At the HSE06 level, Cr_Ga in cubic Al₃GaP₄ (space group P-43m, cubic) (alloy with ordered site occupancies) shows a nearest-neighbor Cr-P distance (charge state 0) of 2.38 Å, an off-center displacement of Cr (charge state 0) of 0.10 Å, a nearest-neighbor Cr-P distance (charge state -1) of 2.43 Å, an off-center displacement of Cr (charge state -1) of 0.00 Å, a nearest-neighbor Cr-P distance (charge state -2) of 2.44 Å and an off-center displacement of Cr (charge state -2) of 0.00 Å.